Calculated properties

rhombohedral MnB2TiO6 (R-3), substitutional Al impurity at the B site, 7.14% Al doping
functional: PBEsol+DMFT
largest persistent d-electron local moment in the paramagnet: 4.856 Bohr magnetons
maximum instantaneous local moment of a d shell: 4.870 Bohr magnetons

cubic SrRuO3
functional: PBEsol+DMFT
largest persistent d-electron local moment in the paramagnet: 1.062 Bohr magnetons
maximum instantaneous local moment of a d shell: 1.782 Bohr magnetons
m*/m_band: 2.280

VTa3NbC5 (R3m), Mo substituting for Ta (site 3 of 3), 11.1% Mo
functional: PBEsol+DMFT
largest persistent d-electron local moment in the paramagnet: 0.203 Bohr magnetons
maximum instantaneous local moment of a d shell: 1.773 Bohr magnetons

trigonal TaMoS2Se2 (P3m1), substitutional Sb impurity at the Se site (site 1 of 4), substituted fraction x = 1/12
functional: PBEsol+DMFT
largest persistent d-electron local moment in the paramagnet: 0.196 Bohr magnetons
maximum instantaneous local moment of a d shell: 1.768 Bohr magnetons

tetragonal CrTi2ZrN4 (I4/mmm), neutral Zr monovacancy, cell size N_atoms = 32
functional: PBEsol+DMFT
largest persistent d-electron local moment in the paramagnet: 2.851 Bohr magnetons
maximum instantaneous local moment of a d shell: 3.127 Bohr magnetons

trigonal Ba3NbFe2O9 (P-3m1), neutral Ba monovacancy (site 1 of 2), cell size N_atoms = 30
functional: PBEsol+DMFT
largest persistent d-electron local moment in the paramagnet: 4.070 Bohr magnetons
maximum instantaneous local moment of a d shell: 4.190 Bohr magnetons

tetragonal Rh2CoSb
functional: PBEsol+DMFT
largest persistent d-electron local moment in the paramagnet: 1.700 Bohr magnetons
maximum instantaneous local moment of a d shell: 1.898 Bohr magnetons

FeNiB (Pmma)
functional: PBEsol+DMFT
largest persistent d-electron local moment in the paramagnet: 1.618 Bohr magnetons
maximum instantaneous local moment of a d shell: 2.237 Bohr magnetons

BaCuCrTe3 (P21/m)
functional: PBEsol+DMFT
largest persistent d-electron local moment in the paramagnet: 3.441 Bohr magnetons
maximum instantaneous local moment of a d shell: 3.628 Bohr magnetons

cubic Ti6ZnAl (Pm-3)
functional: PBEsol+DMFT
largest persistent d-electron local moment in the paramagnet: 0.216 Bohr magnetons
maximum instantaneous local moment of a d shell: 1.688 Bohr magnetons
m*/m_band: 1.242

orthorhombic PdNi2P (001) surface (Cmcm), 6.5 Å thick
functional: PBEsol+DMFT
largest persistent d-electron local moment in the paramagnet: 0.099 Bohr magnetons
maximum instantaneous local moment of a d shell: 0.998 Bohr magnetons
m*/m_band: 1.405

Ba2CoGe2O7 (P-421m), neutral O vacancy (next to 1 Co and 1 Ge), 24-atom cell
functional: PBEsol+DMFT
largest persistent d-electron local moment in the paramagnet: 2.881 Bohr magnetons
maximum instantaneous local moment of a d shell: 2.908 Bohr magnetons

tetragonal VPtGa (I4mm)
functional: PBEsol+DMFT
largest persistent d-electron local moment in the paramagnet: 0.439 Bohr magnetons
maximum instantaneous local moment of a d shell: 1.932 Bohr magnetons
m*/m_band: 1.405

cubic MnZn (Pm-3m)
functional: PBEsol+DMFT
largest persistent d-electron local moment in the paramagnet: 2.911 Bohr magnetons
maximum instantaneous local moment of a d shell: 3.181 Bohr magnetons

rhombohedral ScMoO2 (11-20) surface (R-3m), 7.6 Å thick
functional: PBEsol+DMFT
largest persistent d-electron local moment in the paramagnet: 0.823 Bohr magnetons
maximum instantaneous local moment of a d shell: 1.981 Bohr magnetons
m*/m_band: 1.592

tetragonal Rb2TlFeO4 (I-4)
functional: PBEsol+DMFT
remark: not the ground state
largest persistent d-electron local moment in the paramagnet: 4.609 Bohr magnetons
maximum instantaneous local moment of a d shell: 4.647 Bohr magnetons